Formula & Symmetry & System & Functional & Remark & Result \\
\hline
GaN(0001) surface with Cl at three-quarter coverage with respect to the top Ga layer & - & one impact of a neutral 25 eV Ar atom, incident along the normal, aimed at a point 0.1 Å from the highest Ga atom, on a line that passes 1.78 Å from Cl 1.8 Å above the top and 1.85 Å from Cl 1.8 Å above the top, slab at 0 K, depths below the host's highest atom, negative above it & r2SCAN molecular dynamics & the total energy wasn't well conserved; one trajectory, not a mean & lattice kinetic energy of the slab at time 1.2 fs 0.00 eV; lattice kinetic energy of the slab at time 7.1 fs 0.00 eV; lattice kinetic energy of the slab at time 13 fs 0.01 eV; lattice kinetic energy of the slab at time 19.2 fs 0.19 eV; lattice kinetic energy of the slab at time 26.1 fs 1.83 eV; lattice kinetic energy of the slab at time 34.1 fs 5.56 eV \\
dissociation of adsorbed H$_{2}$O into adsorbed OH and H on Ir(211) at an EtCp precoverage of 1.6 nm⁻² & - & 1.82 nm² cell & RPBE//rev-vdW-DF2 & not checked against measurements & ΔE$_{rxn}$ (species adsorbed separately) -0.68 eV \\
*HCOOH → *HCOO + *H on CH$_{2}$CHCH$_{2}$*-precovered Mo(110), 2.7 CH$_{2}$CHCH$_{2}$* nm⁻² & - & 1.12 nm² cell & optB88-vdW//rev-vdW-DF2 & not checked against measurements & ΔE$_{rxn}$ (species adsorbed separately) -1.23 eV \\
hexagonal AlV$_{2}$C & P6$_{3}$/mmc, No. 194 & Mo diffusing by the vacancy mechanism, on Al's site, paired with a vacancy of Al & PBEsol on r2SCAN geometries & the same calculation in r2SCAN missed its lab check; diffusion in real samples may be far faster & activation energy of diffusion with equilibrium vacancies, referenced to bulk Al 4.18 eV \\
α-TeO$_{2}$ & - & Se atom occupying an O lattice site & DD-RSH-CAM & not converged with the cell's size; the host's gap may be too wide & charge-state transition level (4+/2+) referenced to the VBM 1.57 eV; charge-state transition level (4+/2+) under the CBM 3.40 eV \\
reaction NiH(tmeda)Cl* → Ni(tmeda)Cl* + H* on Ni(111) & - & tmeda: tetramethylethylenediamine & RPBE//rev-vdW-DF2 & - & activation energy from the adsorbed reactant 0.17 eV \\
amorphous GaZnO_x (Ga/Zn = 1/2) & - & Ga atom (bonded to 4 O; 3.62 Å from the defect) at an O vacancy holding two H (charge 0; as two H on metals; the missing O was bonded to 4 Zn; nearest metals Zn at 1.6 Å, Zn at 1.8 Å, Zn at 2.3 Å, Zn at 2.6 Å and Zn at 3.4 Å) & r²SCAN & such values missed their lab check; a learned potential made the glass & nuclear quadrupole coupling constant C_Q of ⁷¹Ga -13.1 MHz; EFG asymmetry parameter η 0.84 \\
layered hexagonal (held flat) AlN with Zn on 4.17% of the cation sites and Sn on 4.17% of the cation sites & - & stress-free, one quasi-random Al44Zn2Sn2N48 cell & DFT-LDA & not checked against measurements & relative energy (wurtzite phase = 0) 214.9 meV per formula unit \\
wurtzite AlN & - & pair made of a Ca atom occupying an Al lattice site and a Ga atom occupying an Al lattice site, charge +1, spin 1, about C1 symmetry, nucleus: Ca with 5 N at 2.16 to 2.86 Å, part of the defect, 2.22 Å from the atom with the most spin & r2SCAN on HSE06 geometries & - & ∫(ρ↑ − ρ↓) dV over the atom's Voronoi cell 0.096 electrons \\
elementary step H$_{2}$O* ⟶ OH* + H* on a Ru(0001) surface precovered with hexafluoroacetylacetonate at 1.3 nm⁻² & - & 1.59 nm² cell, hfac: hexafluoroacetylacetonate & harmonic transition-state theory on optB88-vdW//rev-vdW-DF2 & the same calculation in rev-vdW-DF2 missed its lab check on clean surfaces' barriers; the barrier may be too high, as the path starts above the reactants' lowest state; any barrier to entering the layer is left out & base-10 logarithm of the reaction probability per incident gas molecule at 300 °C, if not blocked by the layer -3.5 \\
NiCl on the Si-terminated (111) surface of NiSi$_{2}$ precovered with 6.1 I/nm² & - & 1.15 nm² cell & rev-vdW-DF2 & an adsorbed state may be short-lived & net adsorbate charge (Bader partitioning of the electron density) -0.58 e; adsorption-induced work function change -0.10 eV; largest harmonic frequency of the adsorbed species 279 cm^-1 \\
organosilicate glass (SiCOH) with one methyl group to each Si (modelled as Si22C22O33H66) & - & reaction Si-CH3 + CH3OH → Si-OCH3 + CH4 of one molecule with one Si-CH3 bond, at one 1.84 Å bond picked as typical, with the attacked Si bonded to 3 O and 1 C, and the leaving C to 3 H and 1 Si at angles of 110°, 111° and 112° to the bond & PBE0-D3(BJ) on r2SCAN+rVV10 geometries & barely checked against measurements; the glass is a bond-switching model; probably about 0.2 eV too low, to judge by coupled cluster on molecules & transition-state energy relative to the gas-phase molecule and pristine glass 1.93 eV; energy barrier relative to the most stable pre-reaction complex at the bond 1.96 eV \\
gaseous RuCp(allyl)(CO) & - & name: (allyl)(carbonyl)(cyclopentadienyl)ruthenium & G0W0@ωB97X-D3(BJ)//ωB97X-D3(BJ) & not checked against measurements & E$_{B}$ of occupied level 19 (numbered from the HOMO, degenerate levels grouped) 22.9 eV; E$_{B}$ of occupied level 20 (numbered from the HOMO, degenerate levels grouped) 24.8 eV; E$_{B}$ of occupied level 21 (numbered from the HOMO, degenerate levels grouped) 27.2 eV; E$_{B}$ of occupied level 22 (numbered from the HOMO, degenerate levels grouped) 33.6 eV \\
oxidative addition RhH(PF$_{3}$)$_{3}$(g) + SiH$_{2}$Cl$_{2}$(g) → RhH(SiH$_{2}$Cl)Cl(PF$_{3}$)$_{3}$(g) & - & - & ωB97X-D3(BJ) & the path may end in a higher isomer of the product & q(Rh) (Hirshfeld, product) 0.06 e \\
gas-phase ion-pair formation e⁻ + SbMe2(tBu) → SbMe2⁻ + tBu⁺ + e⁻ & - & - & PBE0-D3(BJ)//ωB97X-D3(BJ) & not checked against measurements & reaction threshold energy from thermochemistry at 0 K 8.00 eV \\
Pt & Fm-3m & P migration by the interstitial mechanism, under 1 bar each of PH3 and H2, as if the solution stayed dilute and no compound formed & r2SCAN+rVV10 + harmonic transition-state theory on rescaled r2SCAN geometries and vibrations & not checked against measurements; run without spin, though r2SCAN would give the crystal moments; the small cell strains the saddle, raising its energy & base-10 logarithm of the permeability in atoms per meter per second at 100 °C 2.0; base-10 logarithm of the permeability in atoms per meter per second at 400 °C 11.4 \\
zircon-type ZrSiO$_{4}$ & - & pair made of a F atom occupying an O lattice site and an Y atom occupying a Zr lattice site, charge +1, spin 1/2, about C1 symmetry, nucleus: Si with 4 O at 1.62 to 1.66 Å, 3.03 Å from the atom with the most spin & DD-PBE0 on HSE06 geometries & the isotropic part lacks core polarization & isotropic ²⁹Si hyperfine parameter A$_{iso}$ 12.3 MHz; A$_{dip}$(²⁹Si) (A∥ = A$_{iso}$ + 2A_dip) -0.54 MHz \\
AlN (P63mc) with Te on 6.25% of the N sites (3.0×10²¹ cm⁻³) & - & periodic array of neutral dopants, at the undoped r2SCAN lattice, no spin-orbit coupling & TASK on r2SCAN geometries & not checked against measurements; the structure may be peculiar to so small a cell & computed ⟨E⟩ of the 3rd-lowest majority-spin impurity band in the gap w.r.t. the valence band top 2.45 eV; computed bottom of the third-lowest majority-spin impurity band in the gap (above the valence band edge) 1.97 eV; computed top of the third-lowest majority-spin impurity band in the gap (above the valence band edge) 2.69 eV; fractional occupation of the third-lowest majority-spin gap-state band 100 %; share on Te of the third-lowest majority-spin impurity band in the gap 2.0 %; share on Te's neighbors of the third-lowest majority-spin impurity band in the gap 37 % \\
amorphous GaZnO_x (Ga/Zn = 5/1) & - & Zn atom (bonded to 4 O at 1.88 to 2.19 Å), defect-free, quenched sample 8 & r2SCAN with semicore states & such values missed their lab check; a learned potential made the glass & C_Q (e²qQ/h) of ⁶⁷Zn 32.9 MHz \\
tetragonal IrO$_{2}$ & P4$_{2}$/mnm, No. 136 & B interstitial, most stable site, B next to 4 O, B taken from α-rhombohedral B & RPBE on rescaled r2SCAN geometries & not checked against measurements & solution energy without ZPE correction -0.14 eV \\
amorphous GaZnO_x (Ga/Zn = 1/1) & - & O atom (neighbours Ga at 1.88 Å (which has 4 O), Zn at 1.95 Å (4 O), Zn at 2.08 Å (4 O), Zn at 2.14 Å (4 O); 2.4 Å from the defect) at interstitial H (charge -1; as H on metal; nearest metals Zn at 1.6 Å, Zn at 1.8 Å, Ga at 3.1 Å, Ga at 3.1 Å and Zn at 3.3 Å) & LAK ΔSCF on r2SCAN geometries & not checked against measurements; a learned potential made the glass; usually not the lowest form at this charge; without the cell's charged background, about 0.2 eV higher per unit of positive charge & O 1s XPS binding energy shift vs. the mean over O atoms in the defect-free film -0.48 eV \\
WS2 & - & recoiling W atom, 2H polytype, bonded to 6 S, 150-atom cell at 0 K, at r2SCAN+rVV10's lattice, kicked along [-1 0.73 0.27 -0.02], 55° from pointing at a bonded neighbour, on a line that passes 0.8 Å from the W atom 3.1 Å ahead & r2SCAN molecular dynamics & not checked against measurements; an atom ends near the limit at which its site counts as vacant & threshold displacement energy for Frenkel pair formation (not necessarily involving the struck atom) 49.1 eV \\
bare 4H-SiC(11-20) & - & C atom (in C2H6ClSi; bonded to 3 H and Si; one of 2 alike) of reacted SiMe3Cl (split into C2H6ClSi (on C and Si) and CH3 (on Si)), coverage 0.93 per nm² & HSE06 ΔSCF on r2SCAN+rVV10 geometries & not checked against measurements; other products may be lower & C 1s XPS chemical shift vs. C bonded to 3 H and one Si in gas-phase TMCS -0.19 eV \\
anatase TiO2 & I41/amd & N on O's site, net spin 1 μB at charge 0 and 0 μB at charge -1 & HSE06 + one-dimensional multiphonon theory & one charge is never the lowest (negative U); other routes probably dominate; depends on where the coupling is taken; such values missed their lab check badly, and real capture can be far faster & electron capture cross-section σ$_{n}$ at room temperature via direct multiphonon emission, defect charge q = 0 before capture 3e-19 cm²; electron capture cross-section σ$_{n}$ at 150 K via direct multiphonon emission, defect charge q = 0 before capture 2.7e-19 cm²; electron capture cross-section σ$_{n}$ at 450 K via direct multiphonon emission, defect charge q = 0 before capture 4e-19 cm²; C$_{n}$ (300 K, direct multiphonon capture, defect charge q = 0 before capture) 3.8e-12 cm³/s; local Arrhenius activation energy of the electron-capture cross-section σ$_{n}$ at about 300 K, trap charge 0 before capture 0.01 eV \\